Computed values

| Compound | Symmetry | System | Functional | Result |
|---|---|---|---|---|
| ordered BeTe0.75Se0.25 | P-4m2 | P incorporated on the Se sublattice (P_Se) | the study of a defect (r²SCAN, against HSE06's band edges) | defect formation energy (DFE) with EF at the center of the band gap, under defect-favoring growth conditions -0.03 eV |
| Ba2ZrS4 | Pnma | ISPIN = 1 | r²SCANh | computed E_gap 3.4 eV |
| Zn16Hf15MoO48 | P1 | - | DFT-r2SCAN | volume per atom 12 Å³/atom |
| BaGaAlO4 | C2 | - | DFT-HSE06 | volume per atom 15 Å³/atom |